| compound | case | functional | remark | VBM depth below vacuum [eV] |
|---|---|---|---|---|
| elemental bismuth (Bi) | two-dimensional structure | DFT-LDA | doubtful: the k-points may have missed a band edge, or a crossing of bands | 4.04 |
| ordered PbS0.5Se0.5 | two-dimensional structure | rSCAN | doubtful | 4.53 |
| SnSb2Te4 | two-dimensional structure, +3% in-plane uniaxial strain perpendicular to the shortest lattice vector | DFT (PBEsol) | - | 4.90 |
| BO2N | two-dimensional structure, +0.5% in-plane uniaxial strain perpendicular to the shortest lattice vector | DFT (PBEsol) | doubtful | 7.51 |
| ZrSSe | two-dimensional structure | optB88-vdW | doubtful | 6.15 |
| Sn4S3Se | sheet, +1.5% biaxial strain in its plane | HSE06@PBE | doubtful | 4.54 |
| CGT (CrGeTe3) | two-dimensional structure | DFT-LDA | - | 5.16 |
| Hf2Zr2Se4Te3S | sheet, +2% uniaxial strain along a shortest lattice vector | HSE06 hybrid DFT | doubtful: the step to a band edge, which was taken from another method's bands, may not hold here | 5.23 |
| molybdenum(IV) sulfide (MoS2) | two-dimensional structure, in-plane strain: +1.5%, biaxial | DFT-LDA | - | 6.15 |
| ordered In0.5Ga0.5Se | two-dimensional structure, in-plane strain: +2%, biaxial | DFT (PBEsol) | - | 5.78 |
| InSbSTe2 | two-dimensional structure | rSCAN | doubtful | 5.71 |
| ScAsSe2Te | two-dimensional structure | r2SCAN meta-GGA | doubtful | 6.65 |
| bismuth(III) telluride (Bi2Te3) | two-dimensional structure, in-plane strain: +0.75%, biaxial | HSE06+D4 | - | 5.86 |
| gallium(II) telluride (GaTe) | two-dimensional structure, at the lattice parameters of GaSe | DFT (PBEsol) | - | 4.31 |
| TeI | sheet, -1.5% biaxial strain in its plane | r2SCAN meta-GGA | - | 5.55 |
| PtSnS2Se2 | two-dimensional structure | r2SCAN meta-GGA | doubtful | 5.73 |